Q: What does the learned potential PET-MAD (on structures that it relaxed and DFT didn't) give for KNaCa2H6 in Pmc21 (ion: Na, by: vacancy)?
A: The migration barrier for Na by vacancies, by a learned potential is 0.61 eV.